Computed values

| Crystal | Space group | System | Functional | Mean bond length at the Ni site for 12-fold coordination [Å] | Mean bond length at the Pt site for 12-fold coordination [Å] |
|---|---|---|---|---|---|
| intermetallic TiNi2Pt2 | P2/m | superlattice period 1 + 1 | r2SCAN | 2.680 | 2.681 |